Calculated properties

## RuCu2 [P-3m1]
mBEEF results
calculated band gap: 0.00 eV

## C10H10Cl4N2Pt [C2/m], at 6 GPa
rVV10 results
calculated band gap: 0.90 eV